Computed values

At the harmonic transition-state theory on rev-vdW-DF2 level, the reaction CH3CH(CH3)OH* → CH3CH(CH3)O* + H* on Ru(0001) precovered with 2.5 acac per nm² (1.59 nm² cell, acac: acetylacetonate) (remark: this method missed its lab check on clean surfaces' barriers; the barrier may be too high, as the path starts above the reactants' lowest state; any barrier to entering the layer is left out; may be too fast, as any rise to the separated fragments isn't counted) shows a log₁₀ of the reaction probability per gas-surface collision at 300 °C, without blocking by the layer of -3.4.